Computed values

* Mg2ZrSiO6 [R3]: MACE-MPA-0 (machine-learned potential) (remark: without LO-TO splitting) highest phonon wavenumber at q = 0 (without LO–TO splitting) 684 cm^-1